First-principles data

Formula & System & Method & Remark & Result \\
\hline
a-SiO₂ (1.4 free OH nm⁻²) & etch step (*O)3SiF + HCl(g) → (*O)2SiClF + *OH (HCl breaking the Si-O back bond), site: Si, initial bonds: F 1.58 Å, O 1.62 Å, O 1.64 Å, O 1.66 Å, bond broken: 1.66 Å, cell area: 1.45 nm² & r2SCAN+rVV10 & one patch of a glass that a learned potential made; one site of one small amorphous model; the surface is metastable, as it has a lower form & energy of the highest occupied state of the initial slab, referenced to vacuum -8.06 eV; slab conduction band minimum (CBM) including surface states, relative to vacuum, before reaction -2.29 eV; change in the slab's outward dipole per simulation cell on going from the unreacted surface to the saddle point -0.02 e Å \\
H/Si(001)-(2×1) surface & reaction GaCH3(g) + H* → GaH(CH3)* (insertion in a surface bond) at a surface Si atom, cell area 2.36 nm² & r2SCAN+rVV10 & its k-points omit Γ, so the gap may be too wide & energy of the slab's highest occupied state with respect to vacuum prior to reaction -5.38 eV; lowest unoccupied orbital energy of the unreacted slab on the vacuum scale -3.40 eV \\